{"formula": "zinc tin nitride", "sg": "P-6m2", "case": "neutral hydrogen at an interstitial site (H_i), 32-atom cell", "xc": "DFT (PBEsol)", "DOS within ~0.4 eV of E_F [states/eV per atom]": 0.050}
{"formula": "Hf2 Nb2 S10 Zr1", "case": "two-dimensional (2D) nanosheet", "xc": "DFT (PBEsol)", "DOS within ~0.4 eV of E_F [states/eV per atom]": 0.307}
{"formula": "hafnium zirconate (010) surface", "sg": "Pmmn", "case": "5.4 Å film", "xc": "DFT (PBEsol)", "theoretical energy gap [eV]": 2.50}
{"formula": "Sb1 Sc1 Te3", "sg": "P2/m", "xc": "PBE+D3(BJ)", "mean layer spacing [angstrom]": 10.07}
{"formula": "rock-salt titanium(IV) carbide (001) surface", "case": "13.0 Å film", "xc": "DFT-LDA", "theoretical energy gap [eV]": 0.00}
{"formula": "antimony(III) sulfide", "sg": "Pnma", "observed": "formation enthalpy -36 kcal/mol (298 K)", "xc": "r2SCAN meta-GGA", "remark": "doubtful: it includes the strain energy of another functional's geometry", "formation energy per atom [eV/atom]": -0.29}
{"formula": "yttrium(III) oxide", "sg": "R-3c", "observed": "Y2O3 (cubic, Ia-3): band gap 5.6 eV", "xc": "HSE06@PBE", "theoretical max. energy gap near E_F [eV]": 6.213, "theoretical E_LUMO − E_HOMO [eV]": 6.213}
{"formula": "Co2 Cu1 Ta1 (11-20) surface", "sg": "P3m1", "case": "8.0 Å film", "xc": "EAM (force field)", "E_surf [J m-2]": 1.82}
{"formula": "Cu2AlGaO4", "sg": "P-3m1", "case": "Hg substituting for Cu, 1 in 8", "xc": "DFT (PBE)", "net spin magnetic moment per cell [μ_B]": 0.938, "maximum site-projected spin moment [μ_B]": 0.137}
{"formula": "Bi1 S1 Sb1 Te2", "sg": "R3m", "case": "two-dimensional (2D) nanosheet, 2 layers", "xc": "PBE+D3", "conduction-band effective mass [m₀]": 0.09}
{"formula": "Cd5 S4 Se1 (11-20) surface", "sg": "R3m", "case": "6.2 Å film", "xc": "DFT (PBEsol)", "ionization potential (IP) [eV]": 5.82}
{"formula": "Ag1 In1 Li2", "sg": "F-43m", "xc": "r2SCAN meta-GGA", "DOS within ~0.4 eV of E_F [states/eV per atom]": 0.324}